Simulation summary

* CCO* → CO* + C* on Rh(211): harmonic transition-state theory on rev-vdW-DF2 (remark: this method missed its lab check on barriers) log10 kf(200 °C) in s⁻¹ 8.7, log10 kf(300 °C) in s⁻¹ 9.5, log10 kf(400 °C) in s⁻¹ 10.1, log10 of the reverse rate constant in s⁻¹ at 300 °C, per site at unit coverages 0.7
* the reaction CH2CC* → CH2C* + C* on Ru(0001): harmonic transition-state theory on RPBE//rev-vdW-DF2 log10 kf(200 °C) in s⁻¹ 2.1, log10 kf(300 °C) in s⁻¹ 4.0, log10 kf(400 °C) in s⁻¹ 5.3, log10 of the reverse rate constant in s⁻¹ at 300 °C, per site at unit coverages -0.3
* elementary step cyclo[CH(O)CHCHCHCHCH]* + O* -> cyclo[CCHCHCH(O)CHCH]* + OH* on the Mo(110) surface: harmonic transition-state theory on RPBE//rev-vdW-DF2 log10 of the forward rate constant in site⁻¹ s⁻¹ at 200 °C and unit coverages -4.9, log10 of the forward rate constant in site⁻¹ s⁻¹ at 300 °C and unit coverages -1.8, log10 of the forward rate constant in site⁻¹ s⁻¹ at 400 °C and unit coverages 0.4, log10 of the reverse rate constant in s⁻¹ at 300 °C, per site at unit coverages 8.6
* reaction Ir(hfac)* + O* → Ir* + CF3C(O)2CHC(CF3)O* on Ir(211), hfac: hexafluoroacetylacetonate: harmonic transition-state theory on optB88-vdW//rev-vdW-DF2 (remark: the same calculation in rev-vdW-DF2 missed its lab check on barriers; the barrier may be too low, as DFT didn't follow the whole path; a much lower path may exist) log10 of the forward rate constant in site⁻¹ s⁻¹ at 200 °C and unit coverages -8.7, log10 of the forward rate constant in site⁻¹ s⁻¹ at 300 °C and unit coverages -5.0, log10 of the forward rate constant in site⁻¹ s⁻¹ at 400 °C and unit coverages -2.5, log10 of the reverse rate constant in s⁻¹ at 300 °C, per site at unit coverages 4.5
* AlH(CH3)2* → Al(CH3)2* + H* on Al/Co-terminated CoAl(110): harmonic transition-state theory on RPBE//rev-vdW-DF2 (remark: it probably has a faster way to split) log10 kf(200 °C) in s⁻¹ 13.0, log10 kf(300 °C) in s⁻¹ 13.1, log10 kf(400 °C) in s⁻¹ 13.1, log10 of the reverse rate constant in s⁻¹ at 300 °C, per site at unit coverages 12.3, log10 γ at 300 °C, γ = reaction probability per gas-surface collision 0.0
* Al(CH3)Br2* → AlBr2* + CH3* on the Al-terminated γ-TiAl (110) surface: harmonic transition-state theory on r2SCAN+rVV10//rev-vdW-DF2 (remark: the same calculation in rev-vdW-DF2 missed its lab check on barriers; the slab's lower magnetic state isn't used) log10 kf(200 °C) in s⁻¹ 8.9, log10 kf(300 °C) in s⁻¹ 9.5, log10 kf(400 °C) in s⁻¹ 9.9, log10 of the reverse rate constant in s⁻¹ at 300 °C, per site at unit coverages 11.4, log10 γ at 300 °C, γ = reaction probability per gas-surface collision 0.0
* SiClCH3(ads) → SiCH3(ads) + Cl(ads) on Si-terminated IrSi(011) (axes b < a < c): harmonic transition-state theory on RPBE//rev-vdW-DF2 log10 kf(200 °C) in s⁻¹ 10.7, log10 kf(300 °C) in s⁻¹ 11.1, log10 kf(400 °C) in s⁻¹ 11.4, log10 of the reverse rate constant in s⁻¹ at 300 °C, per site at unit coverages 8.7
* the reaction CH2CH* → C2H2* + H* on Si-terminated NiSi2(111): harmonic transition-state theory on RPBE//rev-vdW-DF2 log10 kf(200 °C) in s⁻¹ -3.5, log10 kf(300 °C) in s⁻¹ -0.8, log10 kf(400 °C) in s⁻¹ 1.0, log10 of the reverse rate constant in s⁻¹ at 300 °C, per site at unit coverages 5.0